According to r2SCAN+rVV10, SrICl [Pnma, no. 62] (gap: HSE06, wavelength: 589, thickness: 500) has a calculated Kane energy at the minimum direct band gap of 0.00 eV. According to r2SCAN meta-GGA, xenotime yttrium orthophosphate (gap: HSE06, wavelength: 589, thickness: 500) has a calculated Kane energy at the minimum direct band gap of 0.58 eV.